DFT results

formula  space group  case  functional  remark  result  expt.
am-InGaZnO4  -  O atom (bonded to 3 In; 2.62 Å from the defect) at interstitial H (charge +1; as a hydroxyl; nearest metals Ga at 2.5 Å, In at 2.7 Å, In at 2.8 Å, Ga at 3.1 Å and In at 3.1 Å)  r2SCAN  not checked against measurements; a learned potential made the glass; without the cell's charged background, about 0.2 eV higher per unit of positive charge; with the core hole its sign may differ  O 1s binding energy shift in the initial-state approximation, relative to the O mean in the pristine film -0.37 eV; O 1s binding energy shift without final-state effects, relative to the same atom in the absence of the defect 0.16 eV  -
CaIr3Si7  R-3c, No. 167  r2SCAN lattice parameters and atomic positions  PBEsol + Boltzmann transport with a constant mean free path  not checked against measurements  Δρ⊥/ρ0 (orbital, averaged over three axes, Bλ = 100 T·nm) 2.3 %; Δρ⊥/ρ0 (orbital, averaged over three axes, Bλ = 1000 T·nm) 49 %; longitudinal Lorentz-force magnetoresistance Δρ/ρ0 (three-axis mean, B × mean free path = 100 T nm) 1.1 %; longitudinal Lorentz-force magnetoresistance Δρ/ρ0 (three-axis mean, B × mean free path = 1000 T nm) 22 %  -
AsH3 adsorbed on amorphous Al2O3 with 7.2 OH per nm²  -  coverage 0.90 per nm², intact  RPBE-D3//r2SCAN+rVV10  not checked against measurements; one small patch, and a learned potential made the glass; the surface is metastable, as it has a lower form  adsorption energy E_ads (negative = exothermic) -0.37 eV  -
non-crystalline In-Ga oxide of metal composition In:Ga = 2:1  -  O atom (bonded to 1 In and 2 Ga; to 2 In and 2 Ga without the defect; 3.09 Å from the defect) at interstitial H (charge +1; as a hydroxyl; nearest metals Ga at 2.5 Å, Ga at 2.6 Å, Ga at 2.6 Å, In at 2.8 Å and In at 2.9 Å)  r2SCAN  such values missed their lab check; a learned potential made the glass; the sign means little, as η is near 1  ¹⁷O NMR quadrupolar coupling parameter C_Q 3.39 MHz; EFG asymmetry parameter η 0.92  -
bare W(110)  -  one impact of a neutral 25 eV Cl atom, incident along the normal, on a line that passes 0.87 Å from W at the top and 0.84 Å from W 2.1 Å below the top, slab at 0 K, depths below the host's highest atom, negative above it  r2SCAN molecular dynamics  one trajectory, not a mean  kinetic energy of the projectile at t = 31.5 fs 14.73 eV; kinetic energy of the projectile at t = 38.7 fs 14.61 eV; kinetic energy of the projectile at t = 45.4 fs 17.94 eV; kinetic energy of the projectile at t = 51.7 fs 17.94 eV; kinetic energy of the projectile at t = 58.2 fs 17.04 eV; kinetic energy of the projectile at t = 64.8 fs 16.29 eV  -
freestanding (111)-oriented film of cubic HfO2 (P-43m, 5 cation layers thick)  -  HF adsorbed on both faces, 1 per 44 Å² on each  r2SCAN on r2SCAN+rVV10 geometries  not checked against measurements; the film left that phase as it relaxed, and what it became depends on the search  surface excess energy per unit area relative to the parent crystal and gaseous HF at 0 K, averaged over both sides 0.329 J m⁻²; energy with respect to the bulk monoclinic (P21/c) phase and isolated HF at 0 K 267.7 meV per cation  -
bare Ru(0001)  -  reaction Hf(NMe2)4 → Hf(NMe2)3* + NMe2* (Hf(NMe2)4 = tetrakis(dimethylamido)hafnium) at a full inhibitor layer of C6H6 (bound by C6H6 → C6H6*; 2.5 per nm²), less one molecule per cell,, 1.57 nm² cell, gas at 10 Pa  transition-state theory on optB88-vdW//r2SCAN+rVV10  not checked against measurements; the inhibitors move aside, over an unknown barrier; the product can fall back, so it assumes a further step that takes 1 s; with estimated vibrations  log10(r_net / s⁻¹) per site at 150 °C, competing reactions neglected -7.0; log10(r_net / s⁻¹) per site at 250 °C, competing reactions neglected -9.5; log10(r_net / s⁻¹) per site at 350 °C, competing reactions neglected -11.1  -
the gas-phase dissociative electron attachment e⁻ + AuS → Au + S⁻  -  -  ωB97M-V//ωB97X-D3(BJ)  not checked against measurements; includes a large, rough spin-orbit shift  thermochemical threshold Eth(0 K) 0.53 eV  -
nickel monosilicide (NiSi)  Pnma, No. 62  Co diffusing by the vacancy mechanism, at a Ni lattice site with a paired Ni vacancy, cell axes ordered b < a < c  r2SCAN  not checked against measurements; activation energies built on it missed their lab check  activation energy for migration in the [010] direction 2.71 eV; Em (3D), upper bound 3.01 eV; energy of the highest solute–vacancy exchange transition state above the lowest-energy solute–vacancy pair 2.71 eV  -
CH2NH2 on Al/Rh-terminated RhAl(110)  -  -  optB88-vdW//rev-vdW-DF2  the same calculation in rev-vdW-DF2 missed its lab check  formation energy w.r.t. CH4(g) + NH3(g) + H2(g) 0.62 eV  -
amorphous In-Ga-Zn oxide (In:Ga:Zn = 10:1:1)  -  In atom (bonded to 4 O at 2.01 to 2.15 Å), defect-free, quenched sample 3  r2SCAN with semicore states  such values missed their lab check, which had only other elements; a learned potential made the glass; the sign means little, as η is near 1  ¹¹⁵In NMR quadrupolar coupling parameter C_Q 332 MHz  -
a-SiO2 slab with 4.1 surface OH per nm²  -  reaction O-H* + MoO2Cl2 → O-MoO2Cl* + HCl at a full inhibitor layer of 1,2,4-triazole (bound by triazole + OH* → C2H2N3* + H2O; 3.4 per nm²), less one molecule per cell,, simulation cell cross-section 1.45 nm²  r2SCAN+rVV10  one patch of a glass that a learned potential made; the slab has a lower form  reacting H···Cl separation at the transition state 1.53 Å; reacting Mo···O separation at the transition state 2.06 Å; reacting O···H separation at the transition state 1.22 Å; reacting Mo···Cl separation at the transition state 3.15 Å  -
Si-terminated fluorite NiSi2(111) under a monolayer of hexagonal BN  -  cleavage plane chosen to leave the surface layer 0.78 Å above the adjacent (Ni) layer, 151 Å² in-plane cell  r2SCAN  not checked against measurements  k∥-conserving fraction of electron reflection 1; fraction of electrons undergoing interband reflection 0.23  -
Cd3In  Pm-3m, No. 221  r2SCAN lattice parameters and atomic positions  PBEsol  the lattice has imaginary phonons at 295 K in one or more functionals  average carrier speed at the Fermi level 15.0 ×10⁵ m/s  -
SiH2OH on Mo(111)  -  -  rev-vdW-DF2  this method missed its lab check  formation energy w.r.t. H2O(g) + SiH4(g) + H2(g) -3.42 eV  -
gas-phase Ti(CH3)Cl3 + Al(CH3)3 ligand-exchange product complex before dissociation into Ti(CH3)2Cl2 and Al(CH3)2Cl  -  singlet state  ωB97X-D3(BJ)  -  scissile Ti–Cl bond distance 2.50 Å; Mayer bond index of the Ti-Cl bond that the reaction cleaves 0.56; scissile Al–C bond distance 4.31 Å; Mayer bond index of the Al-C bond that the reaction cleaves 0.00; r(Ti–C) for the bond made in the reaction 2.03 Å; Mayer bond order of the Ti–C bond formed in the reaction 1.20  -
atomic F adsorbed on bare Si(111), with adatoms and rest atoms (2×2)  -  coverage 0.65 per nm²  r2SCAN+rVV10  the gap nearly closes, so it's sensitive to the cell and method  shortest interfacial F-Si bond, adsorbate F to substrate Si 1.62 Å  -
the reaction CH3Cl* → CH3* + Cl* on Ru/Si-terminated CsCl-type RuSi(110)  -  -  rev-vdW-DF2  -  carbon-chlorine distance in the activated complex (bond being broken) 2.61 Å; imaginary frequency of the transition state (magnitude, rigid slab) 357 cm-1; net charge on the adsorbate at the saddle point (Bader partitioning) -0.33 e; ZPVE correction to the forward barrier height -0.12 eV  -
interstitial oxygen in amorphous indium gallium zinc oxide (In:Ga:Zn = 4:2:3)  -  at a site where it rests at charge 0 as a peroxide ion, with O bonded to Zn at 1.91 Å, Zn at 2.05 Å, and O bonded to In at 2.13 Å, In at 2.28 Å, In at 2.52 Å  HSE06  a learned potential made the glass; not checked against measurements, and a related check on crystals missed; the RPA puts such levels lower in energy; one site in one model  (0/2-) defect level below the bottom of the conduction band 0.29 eV  -
phosphorus-substituted Al0.67Sc0.33N in the wurtzite structure at an anion-site concentration of 2.08%  -  fully relaxed, single Al32Sc16PN47 SQS  r2SCAN  the same calculation in HSE06 missed its lab check  calculated E_gap (counting any defect levels) 3.11 eV  -
CuAu-I ordered InGaAs2  P-4m2, No. 115  (V(Ga)–Si(In)) defect complex, atomically ordered alloy, global-minimum geometry for each charge state q  HSE06  not checked against measurements  P_min (q = 0), lowest principal value of the elastic dipole tensor Pij (P > 0 for expansion) -12.6 eV; middle principal value of the elastic dipole tensor Pij at q = 0 (positive = expands the crystal) -9.5 eV; maximum eigenvalue of the elastic dipole tensor Pij for q = 0 (positive = expansive) -4.4 eV  -
zirconium disilicide (ZrSi2)  Cmcm, No. 63  substitutional Zr on the Si sublattice paired with a single Si vacancy  r2SCAN  this method missed its lab check on diffusion in compounds; a lower path may exist  energy barrier for migration in the a direction, Em 2.25 eV; Ea for diffusion ∥ a, including the formation energy, stoichiometric material at 300 °C 6.64 eV; migration energy Em (∥ b) 2.51 eV; activation energy for diffusion along b (formation + migration), stoichiometric crystal at 300 °C 6.90 eV  -
F_O defect in a-In-Ga-Zn-O with a cation ratio of In:Ga:Zn = 1:2:1  -  charge +1, as a fluoride ion, with F bonded to Ga at 1.86 Å, In at 2.15 Å, Zn at 2.29 Å  r2SCAN  a learned potential made the glass  highest harmonic vibrational frequency of the defect atoms (host fixed) 515 cm-1; q_Bader of that F -0.80 e  -
the reaction Al(Me-amd)I* → Al(Me-amd)* + I* on Al/Sc-terminated Al3Sc(111)  -  Me-amd: N,N'-dimethylacetamidinate  optB88-vdW//rev-vdW-DF2  the same calculation in rev-vdW-DF2 missed its lab check  forward activation barrier from the adsorbed reactant 0.17 eV  -
HF-assisted hydrolysis of the Si–O bond in the SiO2 cluster model Si(OSiH3)2(OH)-OSiH3 in aqueous solution  -  extra explicit waters: 3, etchant: 1 M, mechanism: associative, path: alternative to the lowest found  ωB97M-V/C-PCM//B3LYP-D4  this method missed its lab check  Δ‡G at 25 °C (greatest increase from the reactants or any preceding local minimum) 99.4 kJ/mol  -
wurtzite GaN with Ca on 8.33% of the cation sites and Zr on 8.33% of the cation sites  -  stress-free, one quasi-random Ga40Ca4Zr4N48 cell  LDA  the same calculation in HSE06 missed its lab check  calculated E_gap (counting any defect levels) 1.81 eV  -
β-Si3N4(0001) slab terminated by 6.0 NH2 and 6.0 NH per square nanometer of surface  -  N atom (in C6H19HfN4; bonded to 2 H and N; accepting an H bond from N) of the adsorbed product of the step N-Hf(NEtMe)3* + N2H4 → N-Hf(NEtMe)2(NHNH2)* + HNEtMe (earlier: Hf(NEtMe)4 binds at N-H and loses NEtMe as HNEtMe), adsorbed at an areal density of 0.67/nm²  PBEsol ΔSCF on r2SCAN+rVV10 geometries  not checked against measurements; the product may have lower forms  N 1s CLS vs. the N site with 2 H and one N as bonded neighbors in gas-phase N2H4 -2.15 eV  -
one Pt adatom on free-standing graphene with a H-saturated four-atom hole (one C and its three neighbours removed), one H per each of 6 edge atoms  -  -  rev-vdW-DF2 on r2SCAN+rVV10 geometries  the same calculation in r2SCAN+rVV10 missed its lab check; an electronic state is unsure  transition-state energy relative to the isolated atom, for passage through the sheet -2.67 eV; transition-state energy of through-layer migration, adatom on the pristine layer as reference -0.81 eV  -
tetragonal molybdenum digermanide  -  -  RPBE  -  cell length a 3.356 Å; c-axis lattice parameter 8.340 Å  a = 3.313, c = 8.195 Å (β, X-ray diffraction)
gaseous SnCl3(OH)⁺  -  doublet, cation of: trichloro(hydroxo)tin  ωB97X-D3(BJ)  -  length of the shortest bond between central Sn and ligand Cl 2.227 Å; maximum Sn–Cl distance (central atom to ligand) 2.320 Å; r(Sn-O) 2.051 Å; smallest Cl–Sn–Cl valence angle 115 °; largest Cl–Sn–Cl bond angle 122 °; smallest angle subtended at tin by its chlorine and oxygen neighbours 69 °  -
gas-phase reaction MoO2Br2 + SiF(OH)(OSiH3)2 → MoO(OSiF(OSiH3)2)(OH)Br2  -  second reactant: a molecular model of a silanol beside a fluoride; surface modeled: silica  PBE0-D3(BJ)//ωB97X-D3(BJ)  not checked against measurements  enthalpy barrier at 298 K with respect to the free reactants on the singlet potential energy surface 51.7 kJ/mol  -
Σ75 (7-51)[11-2] symmetric tilt grain boundary in fluorite NiSi2  -  -  r2SCAN  not checked against measurements; a lower structure may exist; may depend on the cell's size  grain-boundary energy γGB 0.94 J m⁻²; excess volume per area, ΔV/A 0.30 Å  -